Task: estimate the RPBE on r2SCAN+rVV10 geometries result for a shorted capacitor of polar (Pca21) Hf0.5Zr0.5O2 (001) between Au(111) electrodes (8 cation planes thick, ordered alloy, fcc Au strained to fit the film, abrupt single-domain model, polarization counted from cubic fluorite) (remark: the same calculation in HSE06 missed its lab check; an electrode reconstructed).
Answer: hole SBH at the interface on the head side of the polarization vector 1.47 eV

Q: What does TASK on r2SCAN+rVV10 geometries give for (001)-oriented polar orthorhombic HfO2 (space group Pca2_1) between short-circuited boron-terminated TiB2(0001) electrodes (8 cation planes thick, AlB2-type TiB2 strained to fit the film, abrupt single-domain model, polarization counted from cubic fluorite) (remark: the same calculation in HSE06 missed its lab check)?
A: The hole SBH at the interface on the head side of the polarization vector is 2.14 eV.